| Formula | Symmetry | Case | Theory | Remark | Result |
|---|---|---|---|---|---|
| Sn8Ge3Pb5 | Pm | - | DFT (PBEsol) | - | density of states N(E) averaged over approximately EF ± 0.4 eV 0.185 states/eV per atom |
| Mn3GeSn2 | P6/mmm | ferromagnetic | PBEsol+SOC | - | density of states N(E) averaged over approximately EF ± 0.4 eV 0.670 states/eV per atom; largest on-site spin moment 2.401 μ_B; maximum magnitude of the site-projected orbital moment 0.026 μ_B |
| CuZrF6 | P-1 | - | DFT (r2SCAN) | - | largest on-site spin moment 0.814 μ_B |
| Cu3Ge | Pm-3m | shear strain of +2.25% between the [001] and [110] directions | DFT (PBEsol) | - | density of states N(E) averaged over approximately EF ± 0.2 eV 0.310 states/eV per atom; Fermi velocity averaged over the Fermi surface 9.797 10⁵ m/s; strain energy 1.430 meV/atom; stress in shear 1.609 GPa |
| Hf3Si2 | P4/mbm | - | DFT (r2SCAN) | - | V/N 18 Å³/atom |
| Cr3Cu7 | C2/m | - | hybrid DFT (HSE06) | not the ground state | total magnetic moment per atom 0.5 μ_B/atom |
| Lu2CoCuO6 | R-3 | - | DFT (PBEsol) | - | V/N 10 Å³/atom |
| Si2H12B2N2 | P21/c | - | rVV10 | - | V/N 9 Å³/atom |
| Ti3PdPt2Si3 | P3m1 | - | DFT (PBEsol) | - | V/N 17 Å³/atom |
| Na2IrBr5 | P4/mmm | - | DFT (PBEsol) | - | density of states N(E) averaged over approximately EF ± 0.2 eV 0.548 states/eV per atom |
| Ni2AuIn2 | P3m1 | - | MACE-MPA-0 (machine-learned potential) | - | lowest q = 0 optical phonon frequency ν_opt (minus sign if imaginary) 76.12 cm-1 |
| RuPd3Co2Si3 | Amm2 | - | DFT (PBEsol) | - | E_f -0.5 eV atom⁻¹ |
| BaPtSi3 | I4mm | - | DFT (PBEsol) | - | lowest q = 0 optical phonon frequency ν_opt (minus sign if imaginary) 117.2 cm-1 |
| Na3NiO2 | P42/mnm | ferromagnetic | mBEEF | - | calculated VBM–CBM gap 1.3 eV |
| Pb3ZnS4 | P-43m | - | HSEsol | - | calculated VBM–CBM gap 0.7 eV |
| Rh6SnPb | Cm | - | hybrid DFT (HSE06) | doubtful: it includes the strain energy of another functional's geometry | E_f -0.3 eV atom⁻¹ |
| Ti2Co3Rh3 | R-3m | - | DFT (PBEsol) | - | E_f -0.4 eV atom⁻¹ |
| Rb2GeBr3Cl2I | P1 | Cm-ordered, unlike-pair fraction 40% | hybrid DFT (HSE06) | - | reflectance R at λ = 589 nm 13.89 %; real part of the complex refractive index at 589 nm 2.180; optical extinction coefficient at a wavelength of 589 nm 0.120; real part of the complex refractive index at 193 nm 2.594; optical extinction coefficient at a wavelength of 193 nm 0.942 |
| CuNiO2 | R-3m | keeping the CuFeO2 lattice | DFT (r2SCAN) | doubtful: a control may not isolate what it is meant to, or may not be quite as described | total magnetic moment per atom 0.2 μ_B/atom |
| InAl3As2P2 | Pm | - | DFT (r2SCAN) | - | E_f -0.6 eV atom⁻¹ |
| ZrNbC2 | P-6m2 | at 5 GPa | DFT (r2SCAN) | - | density of states N(E) averaged over approximately EF ± 0.2 eV 0.492 states/eV per atom; Fermi velocity averaged over the Fermi surface 4.542 10⁵ m/s |
| Y2CBrCl | Cm | ordered, space group Cm | HSE06+D3 | - | energy relative to the ordered P1 structure -0.018 meV/atom |
| Ti2MoS4Se2 | P3m1 | - | OFR2 | doubtful: it includes the strain energy of another functional's geometry | E_f -1.1 eV atom⁻¹ |
| Pt4Ni5 | I4/mmm | +0.8% biaxial strain in the (001) plane | DFT (PBEsol) | - | calculated VBM–CBM gap 0.0 eV |
| ordered Sc2S0.5Te2.5 | C2/m | - | MACE-MPA-0 (machine-learned potential) | - | V/N 28 Å³/atom |
| BeCu2SiTeSe3 | Pm | - | DFT (PBEsol) | - | V/N 21 Å³/atom |
| Pb2AuO2I | R-3m | - | DFT (LDA) | - | E_f -0.9 eV atom⁻¹ |
| GdNi2Ge2 | I4/mmm | - | PET-OMat-S (machine-learned potential) | - | E_f -0.7 eV atom⁻¹ |
| wolframite-type GaTaO4 | - | - | r²SCANh | - | calculated direct band gap 5.181 eV |
| Hg3ZnSe3Te | Pmm2 | - | Stillinger-Weber (force field) | - | lowest q = 0 optical phonon frequency ν_opt (minus sign if imaginary) 42.95 cm-1 |
| LaRuPtSi2 | P4/nmm | - | DFT (r2SCAN) | - | mass density 9.116 g cm⁻³; mean nearest-neighbor separation 2.592 angstrom; lattice parameter along the a axis 4.293 angstrom; lattice parameter c 9.709 angstrom; ⟨d⟩ from the Ru site to its 4 NNs 2.409 angstrom |
| RuNi3Cu4 | P-4m2 | - | DFT (PBEsol) | - | bulk modulus K 194 GPa |